Computed values

With HSE06-D3(BJ)//r2SCAN+rVV10, we obtain for the reaction O-AlCl2* + H → O-AlCl* + HCl (ligand's removal by a hydrogen atom; following O-H* + AlCl3 → O-AlCl2* + HCl; the grafted Al is bonded to one O and one OH of the surface) on SiO₂(101) surface (α-cristobalite) bearing 4.9 OH/nm² as single silanols (periodic surface cell, 1.63 nm²) (remark: not checked against measurements) a ΔE_ads before reaction (negative if bound) of -0.04 eV, a reaction energy from separated reactants to separated products of 0.95 eV, an E(adsorbed products) − E(separated reactants), before desorption of 0.55 eV and an E_des of the gaseous product of 0.40 eV.